First-principles data

CCSD(T)//ωB97X-D3(BJ) run on the gas-phase dissociation MoF(OH) → Mo(OH) + F (remark: not checked against measurements) finished: bond strength (BDE, 0 K) = 5.42 eV
harmonic transition-state theory on optB88-vdW//rev-vdW-DF2 run on H₂O* ⟶ OH* + H* at the Si-terminated (011) facet of IrSi (lattice constants b < a < c) (remark: the same calculation in rev-vdW-DF2 missed its lab check on barriers) finished: 200 °C forward rate constant, log10(k/s⁻¹) = 11.1, 300 °C forward rate constant, log10(k/s⁻¹) = 11.3, 400 °C forward rate constant, log10(k/s⁻¹) = 11.5, base-10 logarithm of the per-site reverse rate constant in s⁻¹ at 300 °C and unit coverages = 2.7, log10 of the reactive sticking coefficient at 300 °C = 0.0
PBEsol ΔSCF on r²SCAN+rVV10 geometries run on bare Ru(0001) surface, surface Ru atom (bonded to 9 Ru, and to Ti of the adsorbate; level with the adsorbate-free surface's top heavy atom) beside the adsorbed product of the step Ti(NMe2)4 → Ti(NMe2)3* + NMe2*, at a coverage of 0.99/nm² (remark: its lab check passed, but had no case like this; the product may have lower forms) finished: Ru 3d5/2 core-level binding energy relative to EF (calibrated against one experimental peak) = 279.59 eV, Ru 3d5/2 chemical shift referenced to the substrate's own Ru 3d5/2 line = -0.41 eV
transition-state theory with Eckart tunneling on r²SCAN-D4//ωB97X-D3(BJ) run on reaction Al(C₂H₅)₃(g) + SiH₄(g) → Al(C₂H₅)₂(SiH₃)(g) + C₂H₆(g) (remark: not checked against measurements) finished: common logarithm of the high-pressure limiting rate coefficient in cm³ molecule⁻¹ s⁻¹ at 100 °C = -25.4, common logarithm of the high-pressure limiting rate coefficient in cm³ molecule⁻¹ s⁻¹ at 200 °C = -22.8, common logarithm of the high-pressure limiting rate coefficient in cm³ molecule⁻¹ s⁻¹ at 300 °C = -21.1, common logarithm of the high-pressure limiting rate coefficient in cm³ molecule⁻¹ s⁻¹ at 400 °C = -19.8